Calculations on FeCo2Ni3 (space group P4mm, tetragonal) with DFT-LDA yield a DOS within ~0.2 eV of E_F of 1.184 states/eV per atom, a spin polarisation in the vicinity of the Fermi level of -60.11 % and a largest local magnetic moment (spin contribution) of 2.311 Bohr magnetons. With MACE-MPA-0+D3(BJ) (machine-learned potential), we obtain for YScAl2O6 (space group P-3m1) (remark: without LO-TO splitting) a highest optical phonon frequency at Γ of 806 cm^-1. Calculations on CsAu3S2 (space group P-3m1, trigonal) with r2SCAN meta-GGA yield an E_f of -0.6 eV per atom. With WC, we obtain for cubic ZnS (+2% [111] uniaxial strain, lateral dimensions fixed) a calculated smallest valence-to-conduction band gap at the same k-point of 1.890 eV. Experimentally, unstrained ZnS (zincblende, F-43m) has a band gap of 3.66 eV (300 K). With PW91, we obtain for FeNi3 (space group Cmmm, orthorhombic) a DOS within ~0.2 eV of E_F of 1.039 states/eV per atom, a spin polarisation in the vicinity of the Fermi level of -70.74 % and a largest local magnetic moment (spin contribution) of 2.772 Bohr magnetons. Measurements on FeNi3 (phase not stated) find an ordered moment of 2.91 μB (for Fe). With DFT (PBE), we obtain for ordered GaAs0.2Sb0.8 (space group Imm2, orthorhombic) (uniaxial strain ∥ [100]: +0.75%) a maximum distance from Sb to its first-shell neighbors of 2.696 angstrom and an average strain perpendicular to the loading direction of -0.192 %. With DFT (PBEsol), we obtain for Ba2LaAg5S6 (space group C2/m, monoclinic) ((001) biaxial strain, ε = +1.2%) a maximum distance from Ag to its first-shell neighbors of 2.945 angstrom and an ε_zz (z normal to the (001) plane) of -0.896 %. With rVV10, we obtain for SnWS2Se2 (space group P3m1) a B_0 of 42 GPa.